{"formula": "Gd-Al compound GdAl", "sg": "Cmcm", "case": "(1 1 0) face, terminated by a half-occupied layer of Gd over a half-occupied layer of Gd and Al", "xc": "r²SCAN", "mean in-plane tensile surface stress [N/m]": 1.0}
{"formula": "rutile zinc fluoride", "sg": "P4₂/mnm", "case": "(1 1 0) face, terminated by F over Zn₂F₂, from the bulk band edges", "xc": "HSE", "CBM depth below vacuum [eV]": 4.3}
{"formula": "Rh-Ga compound RhGa₃", "sg": "P4₂/mnm", "case": "(1 0 0) face, terminated by 2 Ga over 2 Ga and Rh", "xc": "r²SCAN", "workfunction [eV]": 4.6}
{"formula": "calcium carbonate (CaCO₃)", "sg": "P321", "case": "(10-10) face, terminated by O over CaCO, from the bulk band edges", "xc": "r²SCAN", "IP [eV]": 7.3}
{"formula": "Sb2Se3", "sg": "C2/m", "case": "Sn on Sb's site, site 4i at 0.11 0 0.45", "xc": "r2SCAN+rVV10 with HSE06 band edges", "ε(1+/1−) − Ev [eV]": 0.12, "Ec − ε(1+/1−) [eV]": 0.71}
{"formula": "chalcopyrite copper gallium telluride", "case": "(1 1 0) face, terminated by CuGaTe₂ over CuGaTe₂, from the bulk band edges", "xc": "HSE", "IP [eV]": 5.1}
{"formula": "C₁₄H₁₈Cu₂N₂O₁₄", "sg": "P-1", "case": "(1 -1 0) face, terminated by O (out of CO) over H (out of 3 H), a half-occupied layer of H, a half-occupied layer of O, a half-occupied layer of C, a half-occupied layer of O, a half-occupied layer of H, 2 H (out of 3 H), CO, C (out of CO) and C₂H₂, from the bulk band edges", "xc": "HSE", "CBM depth below vacuum [eV]": 4.3}
{"formula": "Sc₂Fe₃Si (scandium iron silicide)", "sg": "P6₃/mmc", "case": "(10-12) face, terminated by Sc over 2 Fe, Sc and Fe", "xc": "r²SCAN", "displacement of surface scandium atoms away from the middle of the slab [Å]": -0.15}
{"formula": "Ti-Pt compound Ti₃Pt₅", "sg": "Ibam", "case": "(1 0 1) face, terminated by TiPt over TiPt₃", "xc": "r²SCAN", "surface energy σ [J/m2]": 2.0}
{"formula": "Zr-Mn-Al compound ZrMn₄Al", "sg": "F-43m", "case": "(1 0 0) face, terminated by a half-occupied layer of Al over 2 Mn", "xc": "r²SCAN", "sphere-integrated magnetic moment of the topmost manganese atoms [μ_B]": 3.55}
{"formula": "Ti₄CN₃", "sg": "Pm-3m", "case": "tellurium dissolved at low concentration", "xc": "r²SCAN", "remark": "it replaces N; with a chemical potential of -2.98 eV for the replaced atom", "ΔH_sol (elemental solute reference) [eV]": 6.72}
{"formula": "Ti₂Se₃S", "sg": "P-3m1", "xc": "r2SCAN+rVV10", "cell volume per atom [A^3/atom]": 21}
{"formula": "CuAl0.375Ga0.625Se2", "sg": "I-42d", "case": "random alloy", "xc": "r²SCAN", "ΔE_mix [meV per atom]": 0.7, "solid-solution interaction parameter W [eV per shared site]": 0.011, "theoretical density [g/cm3]": 5.25, "departure of the cell volume from Vegard's law (positive if larger) [%]": 0.0}
{"formula": "Mg₄TeSe₃", "sg": "R3m", "case": "vacancy on the magnesium sublattice (V_Mg), at (0, 0, 0), Wyckoff 3a", "xc": "HSE", "remark": "further charges may be stable", "ε(1−/2−) − Ev [eV]": 1.56, "Ec − ε(1−/2−) [eV]": 0.90}
{"formula": "Ti₂Ir₂BiAs (titanium iridium bismuth arsenide)", "sg": "Pm", "case": "tellurium dopant on an arsenic site (Te_As), Wyck. 1b, frac. coords. 0.62 0.5 0.39", "xc": "r2SCAN with HSE06 band edges", "remark": "further charges may be stable", "number of unpaired electrons per defect of charge +1": 0.00, "number of unpaired electrons per defect of charge 0": 1}
{"formula": "Pr₅GeSi₂", "sg": "I4/mcm", "case": "(1 1 0) face, terminated by a half-occupied layer of Pr over Pr₂Ge₂ and, on the other side, terminated by a half-occupied layer of Pr over Si", "xc": "r²SCAN", "mean surface energy γ [J/m2]": 1.12, "azimuthally averaged mean surface stress (tensile > 0) [N/m]": 0.9}